Computed values

Within ωB97X-D3(BJ), the protolytic cleavage of a ligand from AlH(CH$_3$)$_2$ by CH$_3$C(O)OH yielding Al(CH$_3$C(O)O)(CH$_3$)$_2$ and H$_2$ in the gas phase is found to have a R_Al–H (reacting bond in reactant 1) of 1.59 Å, a Mayer bond order in reactant 1 of the Al–H bond involved in the reaction of 0.94, an Al Hirshfeld charge (first reactant) of 0.55 e, a H–O interatomic distance for the bond undergoing reaction in the second reactant of 0.97 Å and a H–O Mayer bond order in the second reactant (reacting bond) of 0.95.